Relaxed structures from a DFT study of atomic H adsorbed on Mo(110) precovered with 2.3 acac per nm²

They can include metastable forms and reference structures, such as a clean host or a free molecule. Learned potentials proposed many of the starting structures, and made any amorphous part.

A slab (C20H29Mo100O8), relaxed in rev-vdW-DF2 with the first 50 atoms held:
157
Lattice="13.6343 0 0 -4.5448 12.8545 0 0 0 25" pbc="T T F"
Mo 0 0 6
Mo 2.727 0 6
Mo 5.454 0 6
Mo 8.181 0 6
Mo 10.907 0 6
Mo -0.909 2.571 6
Mo 1.818 2.571 6
Mo 4.545 2.571 6
Mo 7.272 2.571 6
Mo 9.998 2.571 6
Mo -1.818 5.142 6
Mo 0.909 5.142 6
Mo 3.636 5.142 6
Mo 6.363 5.142 6
Mo 9.089 5.142 6
Mo -2.727 7.713 6
Mo 0 7.713 6
Mo 2.727 7.713 6
Mo 5.454 7.713 6
Mo 8.181 7.713 6
Mo -3.636 10.284 6
Mo -0.909 10.284 6
Mo 1.818 10.284 6
Mo 4.545 10.284 6
Mo 7.272 10.284 6
Mo 0.909 1.286 8.226
Mo 3.636 1.286 8.226
Mo 6.363 1.286 8.226
Mo 9.089 1.286 8.226
Mo 11.816 1.286 8.226
Mo 0 3.856 8.226
Mo 2.727 3.856 8.226
Mo 5.454 3.856 8.226
Mo 8.181 3.856 8.226
Mo 10.907 3.856 8.226
Mo -0.909 6.427 8.226
Mo 1.818 6.427 8.226
Mo 4.545 6.427 8.226
Mo 7.272 6.427 8.226
Mo 9.999 6.427 8.226
Mo -1.818 8.998 8.226
Mo 0.909 8.998 8.226
Mo 3.636 8.998 8.226
Mo 6.363 8.998 8.226
Mo 9.089 8.998 8.226
Mo -2.727 11.569 8.226
Mo 0 11.569 8.226
Mo 2.727 11.569 8.226
Mo 5.454 11.569 8.226
Mo 8.181 11.569 8.226
Mo 8.173 0.012 10.443
Mo 1.828 2.604 10.434
Mo 7.287 2.575 10.428
Mo 0.906 5.146 10.414
Mo 6.371 5.119 10.405
Mo 11.815 5.123 10.44
Mo -2.696 7.74 10.424
Mo 1.839 10.306 10.424
Mo 4.572 10.289 10.43
Mo 6.359 12.83 10.442
Mo 5.424 0.006 10.492
Mo 4.543 2.543 10.49
Mo 10.005 2.556 10.457
Mo 12.725 2.558 10.469
Mo 3.643 5.148 10.464
Mo 9.068 5.141 10.473
Mo 0.006 7.715 10.477
Mo 2.715 7.729 10.469
Mo 5.459 7.711 10.463
Mo 8.182 7.7 10.495
Mo -3.602 10.284 10.466
Mo -0.885 10.294 10.473
Mo 7.287 10.266 10.462
Mo -4.538 12.848 10.47
Mo -1.832 12.844 10.475
Mo 4.572 6.393 12.548
Mo 2.784 11.532 12.528
Mo 0.907 1.248 12.635
Mo 9.073 1.269 12.595
Mo 0.006 3.822 12.632
Mo 2.678 3.822 12.629
Mo 5.445 3.819 12.614
Mo 10.896 3.849 12.583
Mo 1.753 6.332 12.648
Mo -0.903 6.412 12.601
Mo 10.047 6.388 12.601
Mo 3.62 8.975 12.643
Mo 5.455 11.547 12.579
Mo 8.164 11.562 12.622
Mo 11.75 1.213 12.684
Mo 3.587 1.329 12.666
Mo 6.491 1.316 12.71
Mo 8.252 3.858 12.651
Mo 7.116 6.349 12.712
Mo 9.089 8.872 12.651
Mo -1.817 8.982 12.66
Mo 6.33 8.951 12.678
Mo 0.937 9.079 12.71
Mo -2.769 11.459 12.698
Mo 0.037 11.626 12.661
H 6.678 10.672 13.726
O 3.263 7.285 14.03
O 4.765 0.37 14.135
O 12.199 2.952 14.074
O 3.339 2.756 14.332
O 8.021 5.268 14.3
O -1.333 7.728 14.322
O 6.865 7.773 14.329
O -4.079 11.583 14.35
C -0.271 0.989 14.485
C -0.152 2.462 14.533
C 1.038 7.748 14.473
C 2.393 8.335 14.534
C 0.852 0.052 14.634
C 9.234 5.908 14.631
C 9.261 7.378 14.644
C -0.205 8.504 14.643
C 4.562 3.384 14.656
H 0.985 6.643 14.729
C 8.132 8.329 14.65
H 12.353 0.588 14.791
C 5.819 1.064 14.761
C 5.73 2.513 14.766
H 10.132 7.75 15.195
H 6.559 2.971 15.316
H 10.117 4.115 15.465
H 3.606 5.146 15.467
H 2.252 12.14 15.461
H 0.201 4.295 15.616
H 4.008 9.291 15.612
C 4.41 4.441 15.728
C 10.003 5.183 15.712
H -1.441 9.907 15.694
H 7.29 10.018 15.71
H -1.924 12.244 15.661
C 1.819 0.132 15.789
C 6.53 0.291 15.83
H 2.292 1.12 15.85
C 0.328 3.21 15.757
H 5.342 5.015 15.841
H 11.002 5.621 15.841
C 2.972 8.96 15.784
C -0.469 9.406 15.826
H 1.395 3.021 15.927
C 8.058 9.244 15.851
H 0.299 10.184 15.926
H 9.02 9.747 16.015
H 7.459 0.801 16.118
H 2.383 9.835 16.086
H -0.247 2.9 16.648
H 2.969 8.228 16.613
H 5.891 0.181 16.727
H 4.165 3.97 16.7
H 9.457 5.258 16.672
H -3.25 12.776 16.74
H 7.801 8.655 16.75
H -0.503 8.817 16.762

A slab (C20H29Mo100O8), relaxed in rev-vdW-DF2 with the first 50 atoms held:
157
Lattice="13.6343 0 0 -4.5448 12.8545 0 0 0 25" pbc="T T F"
Mo 0 0 6
Mo 2.727 0 6
Mo 5.454 0 6
Mo 8.181 0 6
Mo 10.907 0 6
Mo -0.909 2.571 6
Mo 1.818 2.571 6
Mo 4.545 2.571 6
Mo 7.272 2.571 6
Mo 9.998 2.571 6
Mo -1.818 5.142 6
Mo 0.909 5.142 6
Mo 3.636 5.142 6
Mo 6.363 5.142 6
Mo 9.089 5.142 6
Mo -2.727 7.713 6
Mo 0 7.713 6
Mo 2.727 7.713 6
Mo 5.454 7.713 6
Mo 8.181 7.713 6
Mo -3.636 10.284 6
Mo -0.909 10.284 6
Mo 1.818 10.284 6
Mo 4.545 10.284 6
Mo 7.272 10.284 6
Mo 0.909 1.286 8.226
Mo 3.636 1.286 8.226
Mo 6.363 1.286 8.226
Mo 9.089 1.286 8.226
Mo 11.816 1.286 8.226
Mo 0 3.856 8.226
Mo 2.727 3.856 8.226
Mo 5.454 3.856 8.226
Mo 8.181 3.856 8.226
Mo 10.907 3.856 8.226
Mo -0.909 6.427 8.226
Mo 1.818 6.427 8.226
Mo 4.545 6.427 8.226
Mo 7.272 6.427 8.226
Mo 9.999 6.427 8.226
Mo -1.818 8.998 8.226
Mo 0.909 8.998 8.226
Mo 3.636 8.998 8.226
Mo 6.363 8.998 8.226
Mo 9.089 8.998 8.226
Mo -2.727 11.569 8.226
Mo 0 11.569 8.226
Mo 2.727 11.569 8.226
Mo 5.454 11.569 8.226
Mo 8.181 11.569 8.226
Mo 7.297 2.601 10.429
Mo -1.782 5.175 10.44
Mo 0.908 5.167 10.427
Mo -0.903 10.301 10.419
Mo 4.563 10.296 10.421
Mo 7.289 10.291 10.449
Mo -1.821 12.844 10.411
Mo 3.615 12.84 10.419
Mo 6.343 12.848 10.443
Mo 5.428 0.012 10.475
Mo 1.808 2.579 10.463
Mo 4.542 2.561 10.486
Mo 9.996 2.571 10.465
Mo 12.711 2.578 10.455
Mo 3.628 5.127 10.462
Mo 6.389 5.141 10.451
Mo 9.11 5.152 10.454
Mo -2.726 7.716 10.488
Mo 0.013 7.731 10.477
Mo 2.75 7.69 10.492
Mo 5.451 7.695 10.5
Mo 8.156 7.706 10.465
Mo -3.624 10.269 10.474
Mo 1.819 10.274 10.454
Mo -4.545 12.853 10.455
Mo 0.907 1.227 12.554
Mo 6.402 1.256 12.597
Mo 9.059 1.25 12.611
Mo -0.03 3.845 12.633
Mo 2.656 3.822 12.616
Mo 5.434 3.77 12.645
Mo 10.887 3.839 12.62
Mo 7.276 6.32 12.649
Mo 1.815 6.436 12.645
Mo 9.98 6.474 12.605
Mo 9.083 8.919 12.643
Mo 0.902 9.067 12.597
Mo -2.775 11.501 12.625
Mo 2.777 11.532 12.577
Mo 0.052 11.577 12.626
Mo 5.427 11.594 12.564
Mo 8.13 11.569 12.622
Mo 3.441 1.188 12.7
Mo 11.775 1.203 12.66
Mo 8.172 3.841 12.674
Mo 4.571 6.34 12.673
Mo -0.903 6.419 12.673
Mo -1.736 9.044 12.717
Mo 6.325 8.962 12.713
Mo 3.622 9.111 12.682
H 6.705 10.685 13.707
O -0.331 2.213 14.053
O 9.493 10.681 14.097
O 3.24 6.894 14.224
O 4.413 0.149 14.264
O 8.664 2.564 14.323
O 3.243 2.679 14.266
O -2.265 6.462 14.311
O 5.994 6.575 14.303
C 11.047 2.629 14.453
C 12.399 3.225 14.54
C -2.985 8.713 14.493
C 5.607 0.809 14.626
C 4.496 3.22 14.644
C 9.783 3.364 14.616
C -2.871 10.182 14.565
H 10.993 1.528 14.726
C 5.613 2.27 14.67
C -1.885 7.767 14.676
C 6.101 7.933 14.695
C 3.461 8.208 14.688
H 9.617 8.298 14.702
C 4.837 8.674 14.759
H 6.486 2.648 15.213
H 4.921 9.605 15.329
H 2.01 11.866 15.348
H 1.447 8.603 15.354
H 3.603 4.916 15.641
H -2.442 12.029 15.596
C 6.398 0.057 15.669
H 0.348 4.181 15.654
H 8.538 4.769 15.659
H 7.963 7.55 15.709
C 2.479 8.653 15.737
H 7.379 0.523 15.83
C -0.704 3.887 15.79
C 4.384 4.164 15.818
C 9.517 4.28 15.786
H -0.184 7.07 15.8
C -2.362 10.944 15.765
H 10.276 5.067 15.864
C -1.032 7.76 15.919
C 7.026 8.102 15.879
H -1.301 10.725 15.939
H 5.332 4.7 15.973
H -1.284 4.788 16.019
H 7.268 9.162 16.045
H 2.679 9.689 16.043
H -0.64 8.757 16.149
H 5.845 0.041 16.629
H -0.767 3.19 16.645
H 2.546 8 16.629
H 4.138 3.596 16.735
H 9.499 3.698 16.726
H -2.941 10.68 16.668
H -1.637 7.42 16.782
H 6.556 7.7 16.796

A slab (C20H29Mo100O8), relaxed in rev-vdW-DF2 with the first 50 atoms held:
157
Lattice="13.6343 0 0 -4.5448 12.8545 0 0 0 25" pbc="T T F"
Mo 0 0 6
Mo 2.727 0 6
Mo 5.454 0 6
Mo 8.181 0 6
Mo 10.907 0 6
Mo -0.909 2.571 6
Mo 1.818 2.571 6
Mo 4.545 2.571 6
Mo 7.272 2.571 6
Mo 9.998 2.571 6
Mo -1.818 5.142 6
Mo 0.909 5.142 6
Mo 3.636 5.142 6
Mo 6.363 5.142 6
Mo 9.089 5.142 6
Mo -2.727 7.713 6
Mo 0 7.713 6
Mo 2.727 7.713 6
Mo 5.454 7.713 6
Mo 8.181 7.713 6
Mo -3.636 10.284 6
Mo -0.909 10.284 6
Mo 1.818 10.284 6
Mo 4.545 10.284 6
Mo 7.272 10.284 6
Mo 0.909 1.286 8.226
Mo 3.636 1.286 8.226
Mo 6.363 1.286 8.226
Mo 9.089 1.286 8.226
Mo 11.816 1.286 8.226
Mo 0 3.856 8.226
Mo 2.727 3.856 8.226
Mo 5.454 3.856 8.226
Mo 8.181 3.856 8.226
Mo 10.907 3.856 8.226
Mo -0.909 6.427 8.226
Mo 1.818 6.427 8.226
Mo 4.545 6.427 8.226
Mo 7.272 6.427 8.226
Mo 9.999 6.427 8.226
Mo -1.818 8.998 8.226
Mo 0.909 8.998 8.226
Mo 3.636 8.998 8.226
Mo 6.363 8.998 8.226
Mo 9.089 8.998 8.226
Mo -2.727 11.569 8.226
Mo 0 11.569 8.226
Mo 2.727 11.569 8.226
Mo 5.454 11.569 8.226
Mo 8.181 11.569 8.226
Mo 1.794 2.551 10.424
Mo 12.707 2.575 10.409
Mo 6.339 5.101 10.436
Mo -2.734 7.74 10.405
Mo 2.739 7.711 10.435
Mo 5.476 7.713 10.433
Mo 1.795 10.275 10.439
Mo 4.536 10.267 10.422
Mo 9.972 10.277 10.418
Mo 5.465 0.025 10.451
Mo 4.508 2.576 10.466
Mo 7.259 2.57 10.457
Mo 9.997 2.598 10.459
Mo 0.923 5.132 10.467
Mo 3.635 5.14 10.483
Mo -1.818 5.155 10.463
Mo 9.098 5.153 10.488
Mo -0.006 7.718 10.482
Mo 8.204 7.703 10.475
Mo -0.904 10.302 10.499
Mo 7.26 10.282 10.475
Mo -1.789 12.844 10.482
Mo 3.648 12.847 10.471
Mo 9.086 12.84 10.458
Mo 6.36 12.853 10.487
Mo 0.928 1.314 12.505
Mo 3.686 8.968 12.539
Mo 6.345 1.359 12.571
Mo 11.817 1.355 12.591
Mo 0.013 3.903 12.63
Mo 10.971 3.866 12.618
Mo 4.562 6.41 12.618
Mo 7.229 6.428 12.578
Mo -0.931 6.493 12.572
Mo 6.328 8.979 12.611
Mo 9.037 8.979 12.623
Mo 0.997 9.078 12.637
Mo -2.831 11.532 12.649
Mo 2.777 11.625 12.608
Mo 3.586 1.208 12.665
Mo 9.13 1.336 12.654
Mo 2.695 3.786 12.708
Mo 5.487 3.845 12.661
Mo 8.188 3.927 12.71
Mo 1.878 6.481 12.692
Mo 10.156 6.501 12.718
Mo -1.805 9.054 12.666
Mo 5.452 11.499 12.718
Mo 0.1 11.6 12.695
Mo 8.216 11.601 12.715
H 2.23 8.131 13.761
O 7.65 0.385 14.051
O 0.35 5.537 14.065
O 12.253 0.061 14.306
O 4.947 5.05 14.335
O 10.263 4.995 14.251
O 9.205 7.572 14.295
O 0.335 10.179 14.312
O -0.807 12.647 14.317
C 2.578 5.041 14.517
C 3.995 12.201 14.54
C 5.337 12.815 14.476
C 3.818 4.263 14.648
C 1.212 4.475 14.559
C 7.982 6.948 14.617
H 9.915 1.074 14.69
C 9.008 4.51 14.708
C 7.937 5.502 14.738
C -0.908 9.606 14.661
C -2.027 10.546 14.741
C -2.013 12.005 14.666
C 6.608 12.113 14.67
H 2.656 6.122 14.815
H 6.9 8.761 15.117
H 1.55 0.955 15.312
H 7.038 5.158 15.259
H -2.883 10.158 15.304
H -0.018 7.84 15.531
C 7.122 7.766 15.549
H 5.018 2.772 15.629
H -0.409 3.484 15.601
H 2.377 11.188 15.555
C 3.423 11.481 15.739
C -2.818 12.783 15.676
H 9.943 2.875 15.752
C 4.092 3.341 15.811
C 0.617 3.836 15.793
H 6.171 7.257 15.754
C -0.791 8.584 15.771
H 7.834 10.763 15.822
C 9.142 3.612 15.914
H -1.746 8.055 15.91
H 3.99 10.561 15.936
C 6.899 11.334 15.928
H -3.798 12.322 15.853
H 3.283 2.614 15.953
H 1.216 2.975 16.111
H 8.203 3.071 16.105
H 6.093 10.632 16.169
H 7.654 7.944 16.504
H 0.59 4.569 16.621
H 3.459 12.125 16.636
H -2.267 12.846 16.635
H 4.214 3.925 16.743
H -0.521 9.081 16.722
H 9.398 4.203 16.814
H 7.015 12.036 16.776

A slab (C20H29Mo100O8), relaxed in rev-vdW-DF2 with the first 50 atoms held:
157
Lattice="13.6343 0 0 -4.5448 12.8545 0 0 0 25" pbc="T T F"
Mo 0 0 6
Mo 2.727 0 6
Mo 5.454 0 6
Mo 8.181 0 6
Mo 10.907 0 6
Mo -0.909 2.571 6
Mo 1.818 2.571 6
Mo 4.545 2.571 6
Mo 7.272 2.571 6
Mo 9.998 2.571 6
Mo -1.818 5.142 6
Mo 0.909 5.142 6
Mo 3.636 5.142 6
Mo 6.363 5.142 6
Mo 9.089 5.142 6
Mo -2.727 7.713 6
Mo 0 7.713 6
Mo 2.727 7.713 6
Mo 5.454 7.713 6
Mo 8.181 7.713 6
Mo -3.636 10.284 6
Mo -0.909 10.284 6
Mo 1.818 10.284 6
Mo 4.545 10.284 6
Mo 7.272 10.284 6
Mo 0.909 1.286 8.226
Mo 3.636 1.286 8.226
Mo 6.363 1.286 8.226
Mo 9.089 1.286 8.226
Mo 11.816 1.286 8.226
Mo 0 3.856 8.226
Mo 2.727 3.856 8.226
Mo 5.454 3.856 8.226
Mo 8.181 3.856 8.226
Mo 10.907 3.856 8.226
Mo -0.909 6.427 8.226
Mo 1.818 6.427 8.226
Mo 4.545 6.427 8.226
Mo 7.272 6.427 8.226
Mo 9.999 6.427 8.226
Mo -1.818 8.998 8.226
Mo 0.909 8.998 8.226
Mo 3.636 8.998 8.226
Mo 6.363 8.998 8.226
Mo 9.089 8.998 8.226
Mo -2.727 11.569 8.226
Mo 0 11.569 8.226
Mo 2.727 11.569 8.226
Mo 5.454 11.569 8.226
Mo 8.181 11.569 8.226
Mo 1.832 2.588 10.411
Mo 4.552 2.58 10.445
Mo 10.005 2.583 10.407
Mo 12.724 2.565 10.443
Mo 0.896 5.139 10.424
Mo 3.625 5.144 10.435
Mo 9.093 5.115 10.408
Mo 0.03 7.743 10.428
Mo -0.887 10.283 10.446
Mo 4.569 10.315 10.424
Mo 7.284 10.294 10.415
Mo 8.149 0.014 10.492
Mo 10.911 0.005 10.457
Mo 7.259 2.55 10.505
Mo 6.365 5.137 10.479
Mo 11.791 5.153 10.478
Mo 2.736 7.718 10.482
Mo 5.438 7.72 10.468
Mo 8.174 7.708 10.464
Mo 10.902 7.702 10.48
Mo 1.858 10.285 10.456
Mo 9.993 10.267 10.454
Mo -4.515 12.835 10.485
Mo -1.829 12.845 10.494
Mo 0.889 12.84 10.471
Mo 2.721 3.868 12.546
Mo 11.772 1.344 12.58
Mo 0.034 3.83 12.573
Mo 5.353 3.813 12.643
Mo -0.859 6.404 12.594
Mo 1.808 6.407 12.621
Mo 7.284 6.368 12.565
Mo 0.891 9.002 12.646
Mo 9.045 8.951 12.589
Mo 0 11.468 12.59
Mo 5.504 11.592 12.563
Mo 3.569 1.272 12.678
Mo 6.25 1.256 12.705
Mo 9.208 1.318 12.677
Mo 0.863 1.38 12.664
Mo 8.172 3.809 12.66
Mo 10.952 3.882 12.651
Mo 9.84 6.348 12.707
Mo 4.507 6.381 12.668
Mo -1.816 8.916 12.663
Mo 6.354 8.985 12.66
Mo 3.669 9.085 12.69
Mo -2.725 11.444 12.704
Mo 2.796 11.645 12.663
Mo 8.213 11.588 12.652
H 6.772 10.743 13.728
O 6.022 7.306 14.074
O -1.267 11.865 14.219
O 7.206 0.234 14.298
O 6.079 2.747 14.287
O 10.785 5.294 14.291
O 1.42 7.767 14.315
O 9.692 7.85 14.252
O -4.014 11.96 14.292
C 3.787 7.782 14.48
C -1.631 5.929 14.63
C 5.15 8.336 14.577
C 2.548 8.54 14.642
C 3.327 0.343 14.702
C 0.683 0.456 14.679
C 8.395 0.88 14.7
C 7.324 3.296 14.673
H 3.702 6.667 14.699
C -1.6 7.384 14.708
C -2.687 8.36 14.672
C 2.028 1.002 14.784
C 8.414 2.333 14.778
H -0.713 7.744 15.238
H 12.274 0.665 15.34
H 9.275 2.712 15.338
H -0.675 4.11 15.3
H 2.057 1.937 15.351
H 4.842 11.937 15.372
H 6.446 5.079 15.522
H 5.253 0.074 15.64
C -0.83 5.148 15.646
H 1.334 10.008 15.635
C 9.154 0.095 15.741
C 13.295 0.868 15.71
H 6.761 9.237 15.703
H 10.069 10.073 15.653
C 7.202 4.322 15.778
H 0.153 5.611 15.809
C 5.706 8.953 15.84
C -2.804 9.304 15.844
C 2.276 9.462 15.806
C 4.272 0.515 15.865
H -0.261 1.938 15.944
H 8.163 4.836 15.932
H 3.071 10.206 15.931
H 10.1 0.59 15.999
H -1.846 9.818 16.018
H 4.428 1.583 16.074
H 5.145 9.853 16.117
H 13.442 0.289 16.642
H -1.374 5.107 16.609
H 8.543 0.001 16.66
H 6.907 3.834 16.726
H 5.64 8.229 16.671
H 2.181 8.881 16.743
H 3.856 0.032 16.769
H -3.076 8.744 16.758

A slab (C20H29Mo100O8), relaxed in rev-vdW-DF2 with the first 50 atoms held:
157
Lattice="13.6343 0 0 -4.5448 12.8545 0 0 0 25" pbc="T T F"
Mo 0 0 6
Mo 2.727 0 6
Mo 5.454 0 6
Mo 8.181 0 6
Mo 10.907 0 6
Mo -0.909 2.571 6
Mo 1.818 2.571 6
Mo 4.545 2.571 6
Mo 7.272 2.571 6
Mo 9.998 2.571 6
Mo -1.818 5.142 6
Mo 0.909 5.142 6
Mo 3.636 5.142 6
Mo 6.363 5.142 6
Mo 9.089 5.142 6
Mo -2.727 7.713 6
Mo 0 7.713 6
Mo 2.727 7.713 6
Mo 5.454 7.713 6
Mo 8.181 7.713 6
Mo -3.636 10.284 6
Mo -0.909 10.284 6
Mo 1.818 10.284 6
Mo 4.545 10.284 6
Mo 7.272 10.284 6
Mo 0.909 1.286 8.226
Mo 3.636 1.286 8.226
Mo 6.363 1.286 8.226
Mo 9.089 1.286 8.226
Mo 11.816 1.286 8.226
Mo 0 3.856 8.226
Mo 2.727 3.856 8.226
Mo 5.454 3.856 8.226
Mo 8.181 3.856 8.226
Mo 10.907 3.856 8.226
Mo -0.909 6.427 8.226
Mo 1.818 6.427 8.226
Mo 4.545 6.427 8.226
Mo 7.272 6.427 8.226
Mo 9.999 6.427 8.226
Mo -1.818 8.998 8.226
Mo 0.909 8.998 8.226
Mo 3.636 8.998 8.226
Mo 6.363 8.998 8.226
Mo 9.089 8.998 8.226
Mo -2.727 11.569 8.226
Mo 0 11.569 8.226
Mo 2.727 11.569 8.226
Mo 5.454 11.569 8.226
Mo 8.181 11.569 8.226
Mo 0.017 0.007 10.398
Mo 2.732 -0.001 10.446
Mo 5.473 0.019 10.409
Mo 8.189 0.015 10.444
Mo -0.887 2.55 10.406
Mo 4.537 2.576 10.436
Mo 7.286 2.576 10.436
Mo 6.366 5.133 10.427
Mo 9.063 5.131 10.431
Mo 3.65 5.169 10.419
Mo 2.736 7.722 10.441
Mo 1.804 2.584 10.479
Mo 10.021 2.562 10.451
Mo -1.808 5.134 10.46
Mo 0.913 5.122 10.473
Mo -0.015 7.695 10.474
Mo 5.477 7.702 10.451
Mo 8.188 7.733 10.484
Mo 10.892 7.729 10.467
Mo -3.618 10.28 10.459
Mo -0.876 10.266 10.488
Mo 1.806 10.273 10.49
Mo 4.524 10.278 10.459
Mo 7.253 10.28 10.521
Mo 6.354 12.831 10.494
Mo 8.185 3.827 12.548
Mo 4.569 6.435 12.544
Mo 0.961 1.31 12.629
Mo 3.67 1.286 12.596
Mo 6.389 1.283 12.574
Mo 11.807 1.265 12.618
Mo 2.877 3.819 12.646
Mo 10.886 3.82 12.571
Mo 5.487 3.873 12.568
Mo 10.081 6.298 12.644
Mo -0.937 6.392 12.584
Mo 3.645 8.881 12.623
Mo -2.747 11.622 12.567
Mo 9.009 1.262 12.651
Mo -0.088 3.791 12.712
Mo 1.838 6.337 12.679
Mo 7.306 6.431 12.713
Mo 0.911 8.866 12.685
Mo -1.815 9.019 12.732
Mo 9.151 9.027 12.717
Mo 6.308 9.071 12.7
Mo 2.676 11.517 12.665
Mo -0.008 11.627 12.695
Mo 5.351 11.565 12.696
Mo 8.327 11.613 12.67
H 4.921 0.536 13.749
O 7.678 8.219 14.046
O 0.148 5.381 14.11
O 9.675 0.193 14.307
O 0.802 2.678 14.306
O 2.399 9.105 14.268
O -0.316 9.302 14.331
O 6.334 10.625 14.277
O 10.361 8.583 14.375
C 10.913 0.798 14.616
C 7.527 12.744 14.636
C 2.061 3.162 14.71
C 1.381 5.703 14.747
C 2.501 10.456 14.672
C -0.142 10.654 14.696
C 1.228 11.171 14.747
C 7.517 11.266 14.702
C 7.74 6.993 14.765
C 10.346 7.239 14.77
C 2.271 4.563 14.883
C 9.112 6.533 14.903
H 12.913 0.301 15.205
H 2.82 1.196 15.201
H 1.299 12.099 15.324
H 3.189 4.802 15.429
H 9.202 5.589 15.449
H -1.228 7.311 15.386
H 10.018 2.534 15.529
H -2.146 10.882 15.476
C 2.774 2.208 15.639
H 5.767 7.204 15.593
H 0.783 7.591 15.648
H 4.414 10.151 15.628
C 10.805 1.794 15.748
C -2.179 6.893 15.729
H 3.799 2.544 15.849
H 11.561 5.806 15.845
H 8.388 9.588 15.781
C 3.452 10.641 15.832
C -1.104 11.072 15.784
H 11.758 2.326 15.883
C 1.297 6.658 15.909
C 6.771 6.882 15.909
C 8.15 10.647 15.924
H 3.65 11.709 16.003
H -0.992 12.137 16.025
H 6.708 5.833 16.235
H 2.318 6.925 16.22
H 9.082 11.175 16.172
H 2.216 2.137 16.593
H 10.549 1.279 16.693
H -2.402 7.337 16.719
H 3.014 10.206 16.75
H -0.909 10.481 16.699
H 0.785 6.183 16.767
H 7.09 7.498 16.77
H 7.459 10.743 16.783

A slab (C20H28Mo100O8), relaxed in rev-vdW-DF2 with the first 50 atoms held:
156
Lattice="13.6343 0 0 -4.5448 12.8545 0 0 0 25" pbc="T T F"
Mo 0 0 6
Mo 2.727 0 6
Mo 5.454 0 6
Mo 8.181 0 6
Mo 10.907 0 6
Mo -0.909 2.571 6
Mo 1.818 2.571 6
Mo 4.545 2.571 6
Mo 7.272 2.571 6
Mo 9.998 2.571 6
Mo -1.818 5.142 6
Mo 0.909 5.142 6
Mo 3.636 5.142 6
Mo 6.363 5.142 6
Mo 9.089 5.142 6
Mo -2.727 7.713 6
Mo 0 7.713 6
Mo 2.727 7.713 6
Mo 5.454 7.713 6
Mo 8.181 7.713 6
Mo -3.636 10.284 6
Mo -0.909 10.284 6
Mo 1.818 10.284 6
Mo 4.545 10.284 6
Mo 7.272 10.284 6
Mo 0.909 1.286 8.226
Mo 3.636 1.286 8.226
Mo 6.363 1.286 8.226
Mo 9.089 1.286 8.226
Mo 11.816 1.286 8.226
Mo 0 3.856 8.226
Mo 2.727 3.856 8.226
Mo 5.454 3.856 8.226
Mo 8.181 3.856 8.226
Mo 10.907 3.856 8.226
Mo -0.909 6.427 8.226
Mo 1.818 6.427 8.226
Mo 4.545 6.427 8.226
Mo 7.272 6.427 8.226
Mo 9.999 6.427 8.226
Mo -1.818 8.998 8.226
Mo 0.909 8.998 8.226
Mo 3.636 8.998 8.226
Mo 6.363 8.998 8.226
Mo 9.089 8.998 8.226
Mo -2.727 11.569 8.226
Mo 0 11.569 8.226
Mo 2.727 11.569 8.226
Mo 5.454 11.569 8.226
Mo 8.181 11.569 8.226
Mo 1.829 2.603 10.431
Mo 7.29 2.575 10.428
Mo 0.903 5.147 10.416
Mo 6.371 5.118 10.409
Mo 11.812 5.128 10.443
Mo -2.698 7.742 10.424
Mo 1.841 10.306 10.429
Mo 4.576 10.28 10.435
Mo 7.282 10.278 10.442
Mo 6.36 12.831 10.44
Mo 5.428 0.005 10.492
Mo 8.177 0.007 10.451
Mo 4.544 2.543 10.487
Mo 10.006 2.556 10.461
Mo 12.727 2.562 10.47
Mo 3.643 5.148 10.463
Mo 9.071 5.143 10.475
Mo 0.002 7.717 10.476
Mo 2.709 7.729 10.469
Mo 5.454 7.721 10.469
Mo 8.175 7.704 10.487
Mo -3.602 10.284 10.461
Mo -0.883 10.297 10.47
Mo -4.541 12.849 10.481
Mo -1.832 12.845 10.476
Mo 4.556 6.384 12.543
Mo 2.792 11.533 12.535
Mo 0.915 1.264 12.641
Mo 9.067 1.268 12.597
Mo -0.001 3.823 12.63
Mo 2.677 3.819 12.623
Mo 5.441 3.809 12.614
Mo 10.896 3.855 12.584
Mo 1.743 6.334 12.645
Mo -0.915 6.414 12.602
Mo 10.032 6.413 12.61
Mo 9.039 8.891 12.624
Mo 3.606 8.968 12.647
Mo 5.489 11.522 12.576
Mo 8.13 11.567 12.606
Mo 11.745 1.204 12.693
Mo 3.588 1.323 12.668
Mo 6.488 1.318 12.709
Mo 8.257 3.856 12.657
Mo 7.114 6.337 12.674
Mo -1.819 8.991 12.654
Mo 6.35 8.963 12.693
Mo 0.931 9.076 12.708
Mo -2.78 11.452 12.687
Mo 0.045 11.628 12.656
O 3.256 7.299 14.036
O 4.757 0.362 14.143
O 12.188 2.943 14.073
O 3.339 2.756 14.329
O 8.005 5.286 14.29
O -1.358 7.727 14.319
O 6.723 7.723 14.337
O 9.53 11.579 14.328
C -0.276 0.984 14.476
C -0.159 2.456 14.532
C 1.018 7.745 14.47
C 2.372 8.335 14.541
C 0.838 0.041 14.627
C 9.187 5.973 14.629
C 9.157 7.449 14.598
C 7.963 8.341 14.608
C -0.226 8.502 14.638
C 4.565 3.378 14.658
H 0.965 6.641 14.727
H 12.339 0.575 14.759
C 5.818 1.055 14.759
C 5.729 2.505 14.769
H 9.991 7.867 15.175
H 6.56 2.961 15.318
H 10.123 4.236 15.513
H 3.615 5.147 15.46
H 2.26 12.134 15.453
H 0.194 4.286 15.618
H 3.978 9.284 15.636
H 7.051 10.008 15.634
C 4.415 4.441 15.725
C 9.965 5.303 15.737
H -1.463 9.905 15.687
H -1.939 12.224 15.654
C 1.801 0.107 15.788
C 6.535 0.283 15.825
C 0.322 3.201 15.756
H 5.35 5.01 15.837
C 2.938 8.96 15.797
C 7.87 9.287 15.786
C -0.491 9.406 15.819
H 2.27 1.096 15.862
H 1.389 3.012 15.924
H 10.945 5.783 15.869
H 8.802 9.856 15.908
H 0.276 10.185 15.917
H 7.462 0.796 16.112
H 2.351 9.839 16.09
H -0.252 2.89 16.648
H 2.921 8.229 16.627
H 5.897 0.168 16.723
H 4.168 3.976 16.699
H 9.403 5.377 16.688
H 7.67 8.712 16.709
H -3.272 12.739 16.734
H -0.524 8.819 16.757
